compound, space group, method, remark, result
orthorhombic GaInBa2Se5, Cmc2_1, r2SCAN+rVV10, -, cv at 298 K 0.254 J/(g K)
rhombohedral SnBi2SrO6, R3, r2SCAN, signs depend on the cell's orientation, ionic contribution to the Pockels coefficient r51 -11.5 pm/V; ionic contribution to the Pockels coefficient r13 -11.5 pm/V; ionic contribution to the Pockels coefficient r33 -10.7 pm/V; ionic contribution to the Pockels coefficient r22 -8.39 pm/V; ionic contribution to the Pockels coefficient r41 -5.93 pm/V; ionic contribution to the Pockels coefficient r11 -4.76 pm/V